Computed values

an Ag₂RbCl₃(100) slab in Immm (slab thickness = 8.5 Å) was studied in DFT (PBEsol), where its conduction band minimum below the vacuum level equals 3.53 eV.
Within hybrid DFT (HSE06), a ZnKSb(11-20) slab in P-6m2 (slab thickness = 11.2 Å) is found to have a conduction band minimum below the vacuum level of 2.75 eV.
a Ta₂SrO₆(010) slab in C2/m (slab thickness = 3.9 Å) was studied in DFT (PBEsol), where its conduction band minimum below the vacuum level equals 3.74 eV.
Within DFT (LDA), a sheet of BiSbTe3 in P21/m (1 layer) is found to have a conduction band minimum below the vacuum level of 4.66 eV.